Computed values

antifluorite Ca₂Sn
functional: HSE06 with spin–orbit coupling
electrical conductivity per relaxation time σ/τ of the undoped material at 600 K: 0.0021 ×10¹⁸ per Ω m s
electrical conductivity per relaxation time σ/τ of the undoped material at 900 K: 0.080 ×10¹⁸ per Ω m s

RbSb2Se4 in P-1
functional: r2SCAN with spin–orbit coupling
remark: The undoped crystal's own electrons and holes change the coefficient by 10 μV/K or more up to 10¹⁸ per cm³ at 900 K, and the second set's often at heavier doping and lower temperature too. Those values hang on the gap, and on giving electrons and holes the same relaxation time. r2SCAN usually makes a gap too narrow. HSE06 gives these bands a gap of 1.56 eV
electrical conductivity per relaxation time σ/τ of the undoped material at 600 K: 6.5e-05 ×10¹⁸ per Ω m s
electrical conductivity per relaxation time σ/τ of the undoped material at 900 K: 0.0055 ×10¹⁸ per Ω m s

GeHfPt in Pnma, No. 62
functional: HSE06 with spin–orbit coupling
intrinsic σ/τ along the a axis at 300 K: 15 ×10¹⁸ per Ω m s
intrinsic σ/τ along the a axis at 600 K: 16 ×10¹⁸ per Ω m s
intrinsic σ/τ along the a axis at 900 K: 19 ×10¹⁸ per Ω m s
conductivity-to-relaxation-time ratio (undoped, b direction, 300 K): 25 ×10¹⁸ per Ω m s
conductivity-to-relaxation-time ratio (undoped, b direction, 600 K): 30 ×10¹⁸ per Ω m s
conductivity-to-relaxation-time ratio (undoped, b direction, 900 K): 37 ×10¹⁸ per Ω m s

Ag₃PTe₄ in Pmn2₁, No. 31
functional: HSE06 with spin–orbit coupling
intrinsic σ/τ along the a axis at 300 K: 4.7e-05 ×10¹⁸ per Ω m s
intrinsic σ/τ along the a axis at 600 K: 0.026 ×10¹⁸ per Ω m s
intrinsic σ/τ along the a axis at 900 K: 0.30 ×10¹⁸ per Ω m s
conductivity-to-relaxation-time ratio (undoped, b direction, 300 K): 2.5e-05 ×10¹⁸ per Ω m s
conductivity-to-relaxation-time ratio (undoped, b direction, 600 K): 0.011 ×10¹⁸ per Ω m s
conductivity-to-relaxation-time ratio (undoped, b direction, 900 K): 0.12 ×10¹⁸ per Ω m s